ThCr2B6 (space group Immm) by r2SCAN + SOC (remark: The undoped crystal's own electrons and holes change the coefficient by 10 μV/K or more up to 10²¹ per cm³ at 300 K, up to 10²¹ at 600 K and up to 10²¹ at 900 K, and the second set's often at heavier doping and lower temperature too. Those values hang on the overlap, and on giving electrons and holes the same relaxation time. r2SCAN can close a real gap) → undoped conductivity over relaxation time (c, 300 K) 170 ×10¹⁸ per Ω m s, undoped conductivity over relaxation time (c, 600 K) 180 ×10¹⁸ per Ω m s, undoped conductivity over relaxation time (c, 900 K) 190 ×10¹⁸ per Ω m s
BaGa2GeSe6 (space group P1) by r2SCAN and r2SCAN+rVV10 → electronic permittivity 6.61, ionic permittivity 7.11, refractive index 2.57, birefringence 0.110, reflectance below the gap 0.194, electronic polarisability 41.3 Å³ per formula unit
WBa2S5 (space group I4mm), hole carriers by HSE06 + SOC → highest power factor over relaxation time (300 K) 4.8 ×10¹⁰ W/(m K² s), highest power factor over relaxation time (600 K) 16 ×10¹⁰ W/(m K² s), highest power factor over relaxation time (900 K) 31 ×10¹⁰ W/(m K² s)
SrCa2Te3 (space group Immm), holes by HSE06 + SOC → Seebeck coefficient at 900 K (doping 1e+18 per cm³) 596 μV/K, Seebeck coefficient at 900 K (doping 1e+19 per cm³) 399 μV/K, Seebeck coefficient at 900 K (doping 1e+20 per cm³) 209 μV/K, Seebeck coefficient at 900 K (doping 1e+21 per cm³) 73 μV/K